Computed values

We ran LDA on Nb2Se3S (P3m1) and found that its formation energy is -1.0 eV/atom.
We ran r2SCAN+U on CrLiF4 (No. 5) and found that its volume is 11 Å³/atom.
We ran r²SCAN on Ni2Sc7Te2 (No. 44) (nonmagnetic calculation) and found that its volume is 22 Å³/atom.
We ran optB86b-vdW on lutetium oxychloride (No. 59) and found that its net magnetic moment is 0.0 μB/atom.
When IrTeCl (No. 12) is calculated with r2SCAN+rVV10, the volume is 24 Å³/atom.
When RhLaTe (No. 62) is calculated with r²SCAN, the formation energy is -1.3 eV/atom.
When CdTl2GeSe4 (No. 121) is calculated with r²SCAN, the density is 6.77 g/cm³, the energy above competing phases is -7 meV/atom and the cohesive energy is 2.94 eV/atom. Measurements on it find a density of 6.995 g/cm³ (tetragonal, calculated from X-ray lattice parameters).
When VNaN2 (No. 33) is calculated with PBE, the density is 3.04 g/cm³ and the cohesive energy is 4.99 eV/atom.
When K3CuO2 (Ibam) is calculated with r2SCAN+rVV10, the density is 3.06 g/cm³, the energy above competing phases is 86 meV/atom and the cohesive energy is 3.23 eV/atom.
When MnLi3F5 (No. 9) is calculated with PBE, the net magnetic moment is 0.0 μB/atom.
When ZnCuLi4O4 (No. 44) is calculated with r²SCAN, the net magnetic moment is 0.0 μB/atom.
We ran r²SCAN on VCoLi2O4 (No. 166) and found that its density is 4.68 g/cm³, its energy above competing phases is 86 meV/atom and its cohesive energy is 5.14 eV/atom.
We ran PBE on LiB2H6 (No. 3) and found that its net magnetic moment is 0.0 μB/atom.
When ZnSrB2O5 (No. 5) is calculated with r²SCAN, the net magnetic moment is 0.0 μB/atom.
When ThCo2Ge2 (I4/mmm) is calculated with PBE, the net magnetic moment is 0.3 μB/atom.
When NiLa2Sb (No. 62) is calculated with r²SCAN, the volume is 28 Å³/atom.
When Ga4PtIrLi (No. 123) is calculated with r²SCAN, the density is 10.40 g/cm³, the energy above competing phases is 10 meV/atom and the cohesive energy is 4.26 eV/atom.
When Rh2SbTe2 (R3m) is calculated with r2SCAN+rVV10, the formation energy is -0.4 eV/atom.
We ran r²SCAN on CsMgNpS3 (Cmcm) and found that its shear modulus is 14.9 GPa and its Young's modulus is 37 GPa.
We ran PBE on Al3RuSm2 (No. 194) (nonmagnetic calculation) and found that its volume is 20 Å³/atom.
When Ga2Os5TaHf2 (No. 166) is calculated with r²SCAN, the shear modulus is 114 GPa and the Young's modulus is 299 GPa.
We ran PBE on GaTi3B2 (No. 47) and found that its formation energy is -0.7 eV/atom.
When Pt3Fe2La (No. 191) is calculated with r²SCAN, the net magnetic moment is 1.2 μB/atom.
We ran r²SCAN on SrCdSbF (P4/nmm) and found that its density is 5.96 g/cm³, its energy above competing phases is 28 meV/atom and its cohesive energy is 3.54 eV/atom.